cubic BN, complex formed by a substitutional carbon impurity at the nitrogen site and a substitutional oxygen impurity at the nitrogen site, charge +1, spin 1/2, about C1 symmetry, nucleus: B with 1 C at 1.53 Å, 2 N at 1.53 to 1.54 Å and 1 O at 1.67 Å, 1.53 Å from the atom with the most spin by DD-PBE0 on HSE06 geometries → isotropic ¹¹B hyperfine coupling a -15.1 MHz, axial ¹¹B hyperfine coupling b (A∥ = a + 2b) 1.86 MHz, quadrupole coupling eQVzz/h of ¹¹B 3.01 MHz, net spin on the atom (in its Voronoi cell) 0.001 electrons